CoI2 (P-3m1), at 1 GPa; rev-vdW-DF2; density of states within about 0.2 eV of the Fermi level: 0.779 states/eV per atom; mean Fermi velocity: 2.635 10⁵ m/s; spin polarisation near the Fermi level: 97.41 %; largest spin moment on one atom: 0.907 μB